Simulation summary

## Al2Ag2Sr (space group I4/mmm, No. 139)
r²SCAN+rVV10 results
remark: doubtful: it includes the strain energy of another functional's geometry
enthalpy of formation: -0.24 eV atom⁻¹

## PbSnHg2P4 (space group I-4, No. 82)
DFT (r2SCAN) results
enthalpy of formation: 0.07 eV atom⁻¹

## HgRbP (space group P4/nmm, No. 129)
DFT (PBEsol) results
enthalpy of formation: -0.17 eV atom⁻¹

## SnCoLi2O4 (space group P2/m, No. 10)
DFT (PBEsol) results
enthalpy of formation: -1.57 eV atom⁻¹

## Pb3S2Se (space group Cmcm, No. 63)
PET-OMAD-S (machine-learned potential) results
enthalpy of formation: -0.54 eV atom⁻¹

## ordered Zn0.25Hg0.75Se0.5Te0.5 (space group Cmm2, No. 35)
PET-OMAD-S (machine-learned potential) results
enthalpy of formation: -0.24 eV atom⁻¹

## ordered BaZn0.75Hg0.25As (space group P1, No. 1)
DFT (r2SCAN) results
enthalpy of formation: -0.91 eV atom⁻¹

## MgPb2S3 (space group P-3m1, No. 164)
DFT (r2SCAN) results
enthalpy of formation: -0.96 eV atom⁻¹

## W5Ta3 (space group I-4m2, No. 119)
hybrid DFT (HSE06) results
remark: doubtful: it includes the strain energy of another functional's geometry
enthalpy of formation: -0.08 eV atom⁻¹

## AgIrLa2 (space group P21/m, No. 11)
PET-OMat-S (machine-learned potential) results
enthalpy of formation: -0.58 eV atom⁻¹

## AlAg2Y (space group P63/mmc, No. 194)
rMS-RPBEl results
remark: doubtful: it includes the strain energy of another functional's geometry
enthalpy of formation: -0.40 eV atom⁻¹

## Li3CdRh2 (space group Cmmm, No. 65)
DFT (r2SCAN) results
enthalpy of formation: -0.19 eV atom⁻¹